Calculated properties

Within r²SCAN, the Mn-Pt-Bi compound Mn$_2$Pt$_9$Bi in P4/mmm is found to have a ρλ product along the least favorable axis of 19.7 ×10⁻¹⁶ Ω m² and a spin polarization P of the electric current of 25 %.
the strontium manganese ruthenium oxide Sr$_6$Mn$_3$RuO$_{14}$ in Amm2 was studied in r²SCAN+U, where its enthalpy of formation equals -2.58 eV per atom.
the calcium platinum antimonide Ca$_2$Pt$_2$Sb in C2/c was studied in r²SCAN, where its ρλ product along the least favorable axis equals 59.6 ×10⁻¹⁶ Ω m².
Within r²SCAN+rVV10, Tl$_6$SeSF$_2$ in P1 is found to have a theoretical band gap E$_g$ of 0.87 eV.
Ta5Al3 in Cmmm was studied in r²SCAN, where its volume per atom equals 17.0 Å3/atom.
the cesium rubidium cadmium fluoride Cs$_3$RbCd$_2$F$_9$ in P$\bar{3}$m1 was studied in HSE, where its theoretical band gap E$_g$ equals 0.00 eV.
Mg4Pd3Pt in R-3m was studied in r²SCAN, where its spectral width of the hyperbolic regime equals 0.00 eV and its absorptive part ε$_2$ of the interband dielectric function averaged from 800 to 2500 nm equals 25.
Within r²SCAN+SOC, the Nb-Co-Au compound Nb$_2$CoAu in P4/mmm is found to have an orbital moment per Co atom (M ∥ c) of 0.062 μB and a Co orbital moment for magnetization along the a axis of 0.054 μB.